DFT results

1. TiSi2 (Fddd), interstitial P, another low site, P takes a site of Si and pushes that atom out, P next to 5 Si and 5 Ti, host Si displaced off the lattice sites, 0.21 Å from the nearest ideal Si site: PBEsol on rescaled r²SCAN geometries (remark: not checked against measurements; a lower, broken-up form of the interstitial isn't counted) relative energy (above r2SCAN's most stable site, which has P next to 4 Si and 4 Ti, host Si displaced off the lattice sites; without zero-point energy) -0.02 eV
2. TiAl3 (titanium trialuminide) (I4/mmm, No. 139), B in an interstitial position, alternative low-energy interstitial position, B with 4 Al and 2 Ti neighbours, 1.91 Å from the nearest Ti site of the perfect lattice: r²SCAN+rVV10 on rescaled r²SCAN geometries (remark: not checked against measurements) E − E_ref (no ZPE, ref. = most stable site in r2SCAN, with B adjacent to 5 Al + 1 Ti) 0.05 eV
3. TaN (P-6m2), interstitial B, another low site, B next to 3 N, 1.70 Å from the nearest ideal N site: r2SCAN (remark: not checked against measurements) relative energy (above r2SCAN's most stable site, which has B next to 1 N, host N displaced off the lattice sites; without zero-point energy) 0.03 eV